Computed values

At the DFT-r2SCAN level, B4PAsSb2 in R3m (+0.5% uniaxial strain along [11-20]) shows a total energy per atom referenced to zero strain of 0.310 meV per atom and an axial stress under uniaxial loading (tensile positive) of 1.283 GPa.
At the DFT (LDA) level, aluminum telluride (Al$_{2}$Te$_{5}$) in No. 36 (-1% (001) biaxial strain) shows a total energy per atom referenced to zero strain of 1.156 meV per atom and an average in-plane stress (tensile positive) of -0.606 GPa.